First-principles data

crystal; space group; theory; remark; result
NaLiMn₂Cl₆; #146; DFT-HSE06; doubtful: it includes the strain energy of another functional's geometry; ΔH_mix relative to NaMnCl₃ (R3̄) and LiMnCl₃ (R3̄) 4.570 meV per atom
W₂VReS₈; #44; DSH; -; theoretical band gap 1.00 eV